An ordered monolayer of the carboxylic acid C7H5F9O2 (R-COOH → RCOO* + H*, R = 1H,1H,2H,2H-perfluorohexyl, H* on a surface anion) on bare (101) surface of anatase TiO2 (2.58 molecules per nm², 1 per cell) was studied in rev-vdW-DF2, where its number of gauche dihedrals in the tail chains equals 0 per cell, its average number of bonds formed with the substrate equals 2 per molecule and its mean O_ads–Ti_surf bond length equals 2.06 angstrom. The yttrium–zinc complex (YAl–ZnAl) in alpha-Al2O3 (No. 167) (charge +1, spin 1, about C1 symmetry, nucleus: Al with 6 O at 1.83 to 2.01 Å, 1.89 Å from the atom with the most spin) was studied in HSE06 (remark: the isotropic part lacks core polarization), where its isotropic component of the aluminum-27 hyperfine interaction equals -12.7 MHz and its axial part b of the aluminum-27 hyperfine interaction (A∥ = A_iso + 2b) equals 0.59 MHz. Within PBEsol on HSE06 geometries, the aluminum–titanium complex (AlZr–TiHf) in ordered Hf0.5Zr0.5O2 (No. 7) (polar orthorhombic phase, Hf and Zr in alternate (001) planes, charge -2, spin 1/2, about C1 symmetry, nucleus: Ti with 6 O at 2.02 to 2.20 Å, part of the defect and with the most spin) (remark: transition-metal guests' couplings missed their lab check; the orbital term is left out, and may be large) is found to have a ⁴⁷Ti anisotropic hyperfine coupling b (A∥ = a + 2b) of 14.5 MHz. Within HSE06 (partly with r2SCAN force constants) + T-matrix, Ir on Si's site in β-Si3N4 (P63/m) (charge +1) (remark: not checked against measurements; the defect's scattering is probably a little low; a charged defect's resonance can depend on the cell's size; this method makes the pure crystal's conductivity far too high) is found to have a lowest resonant phonon-scattering frequency, sharp or broad, from the scattering phase shifts of 2.4 THz. An O atom (bonded to 4 In; to 3 In without the defect; 2.98 Å from the defect) at an O vacancy holding two H (charge +2; as one H on metal and a hydroxyl; the missing O was bonded to 2 In and 1 Ga; nearest metals Ga at 1.8 Å, In at 2.0 Å, In at 2.3 Å, In at 3.2 Å and In at 3.5 Å) in amorphous In-Ga-Zn-O (In:Ga:Zn = 10:1:1) was studied in HSE06 on r2SCAN geometries (remark: such values missed their lab check; a learned potential made the glass), where its ¹⁷O C_Q equals -2.06 MHz. Within optB88-vdW//rev-vdW-DF2, the reaction AlClI2* → AlI2* + Cl* on Al/Co-terminated CoAl(110) precovered with 6.6 Cl per nm² (0.91 nm² cell) (remark: the same calculation in rev-vdW-DF2 missed its lab check on clean surfaces' barriers; the layer rearranges into a higher form than its reference, and a lower one may exist; the program warned about an electronic state; no saddle was found on the path) is found to have a ΔE_max of the proposed path vs. adsorbed reactant of 0.64 eV. Within HSE06, oxygen vacancy in amorphous In–Ti–O (In:Ti = 5:1) (mean over sites, Fermi level at the conduction band minimum, against ½O2) (remark: a learned potential made the glass; not checked against measurements; single trapped electrons weren't searched, and may be lower in hybrids) is found to have a defect formation energy, q = +2 of 2.70 eV. Within RPBE//rev-vdW-DF2, Al(CH3)Cl2 adsorbed on the Co(0001) surface (remark: the same calculation in rev-vdW-DF2 missed its lab check; a bond is so stretched that an adsorbate may be little more than its pieces; some starts fell apart, so it may be short-lived) is found to have an E_ads (negative if bound) of -0.52 eV and a formation energy relative to Al(s), CH4(g), HCl(g) and H2(g) of -1.94 eV.